r2SCAN+rVV10 gives AuSe2O5 [C2/c] a 11 component of the elastic stiffness tensor in Voigt notation of 54.4 GPa, a 12 component of the elastic stiffness tensor in Voigt notation of 17.7 GPa, a 13 component of the elastic stiffness tensor in Voigt notation of 12.1 GPa, a 22 component of the elastic stiffness tensor in Voigt notation of 49.4 GPa, a 23 component of the elastic stiffness tensor in Voigt notation of 22.1 GPa and a 33 component of the elastic stiffness tensor in Voigt notation of 45.3 GPa. r2SCAN+U predicts that Gd3Fe4AmO12 [Pm] has a net spin moment of 0.1 μB/atom. r2SCAN+U gives CrFeMg14O16 [Pmmm] a largest on-site spin moment (sphere-integrated) of 3.41 μ_B. DFT-r2SCAN gives BaSiF6 [R-3m] an electron effective mass mn* (density of states) of 0.50 m_0, a Nc at room temperature of 9e+18 cm^-3, an energy distance from the lowest conduction band to the next of 1.25 eV, an effective mass of a hole (m*h) of 3.5 m_0, a valence band DOS mass of 3.8 m_0 and a Nv at room temperature of 1.8e+20 cm^-3. DFT-r2SCAN gives Mn2Cu3Sr4O4Se4 [C222] a selenium 4p occupation number per atom of 5.2 and a mean energy of the filled selenium 4p states measured from the Fermi level of -3.37 eV. DFT-HSE06 predicts that Ag2TlAsSe4 [I222] has a calculated energy band gap of 0.6 eV. r2SCAN+rVV10 gives Ga4SiSe7 [Pc] a conduction-band effective mass of 0.31 m_0. r2SCAN+U predicts that CuCoCrO4 [P4122] has a ΔEf of -1.5 eV atom⁻¹. DFT-r2SCAN gives Sr2Au6Ga [Fm-3m] an optical dielectric constant (real part, 633 nm) of -6.8 and an Im(ε) at 633 nm of 20. DFT-r2SCAN gives CsRbTl2F4 [P2/m] a mean atoms-in-molecules (AIM) charge on Cs of 0.88 e, a mean atoms-in-molecules (AIM) charge on Rb of 0.89 e, a mean atoms-in-molecules (AIM) charge on Tl of 0.82 e and a mean atoms-in-molecules (AIM) charge on F of -0.85 e. DFT-r2SCAN gives EuAu2S4O16 [C2/m] a D(EF) of 0.31 per eV per atom. r2SCAN+rVV10 predicts that Te2Se [R3m] has a valence-band separation Ev1 − Ev2 of 0.52 eV. DFT-r2SCAN predicts that GaNa2As2 [C2/m] has a nearest-neighbour Ga–As distance of 2.52 Å and a nearest-neighbour Na–As distance of 2.84 Å. r2SCAN+rVV10 gives LaSeF [Pnma] a principal EFG component Vzz at the F site of -1.21 ×10²¹ V/m² and a F quadrupolar asymmetry parameter ηQ of 0.37. DFT-r2SCAN predicts that NiSc2 [C2/m] has a nearest-neighbour Sc–Ni distance of 2.59 Å. DFT-r2SCAN predicts that La2Mg5 [Ibam] has an optical reflectivity R at 450 nm of 59 %, an optical reflectivity R at 550 nm of 62 %, an optical reflectivity R at 633 nm of 64 % and an optical reflectivity R at 650 nm of 63 %. DFT-r2SCAN predicts that CuPdMg2 [P4/mmm] has a perceptual lightness L* of 85, an a* coordinate in CIELAB color space of 8, a CIE 1976 b* coordinate of 2 and a C*ab of 8. DFT-r2SCAN gives Mg5La3 [Cmmm] an optical dielectric constant (real part, 633 nm) of -6.4 and an Im(ε) at 633 nm of 18. r2SCAN+rVV10 predicts that PuZnBa2S5 [Cmc2_1] has an effective mass of holes in the b direction of 2.0 m_0, an a-axis hole effective mass of 4.4 m_0 and a hole effective mass along [001] of 6.3 m_0. DFT-r2SCAN gives Sc3Cu2Ga4 [C2/m] a bulk resistivity times mean free path along the axis where the product is largest of 23.0 ×10⁻¹⁶ Ω m². DFT-r2SCAN gives Nd2MgTiO6 [P21/c] an electron effective mass mn* (density of states) of 3.9 m_0, a Nc at room temperature of 2e+20 cm^-3, an energy distance from the lowest conduction band to the next of 0.00 eV, an effective mass of a hole (m*h) of 3.5 m_0, a valence band DOS mass of 6.3 m_0 and a Nv at room temperature of 4e+20 cm^-3. DFT-r2SCAN gives Ga3RhNi2Hf3 [P-62m] a modulus of the nickel nuclear quadrupole coupling e²Qq/h of 22.6 MHz, a highest-frequency Ni NQR line of 11.3 MHz, a principal EFG component Vzz at the Rh site of 10.9 ×10²¹ V/m², a Rh quadrupolar asymmetry parameter ηQ of 0.00, a principal EFG component Vzz at the Ga site of 3.61 ×10²¹ V/m² and a Ga quadrupolar asymmetry parameter ηQ of 0.05. r2SCAN with spin–orbit coupling predicts that Rb2KCrF6 [Fm-3m] has a spin contribution to the magnetization of 0.20 T. DFT-r2SCAN predicts that La4Zn2GaAl [R-3m] has an Al quadrupolar asymmetry parameter ηQ of 0.00, a modulus of the aluminum nuclear quadrupole coupling e²Qq/h of 0.306 MHz and a highest-frequency Al NQR line of 0.092 MHz.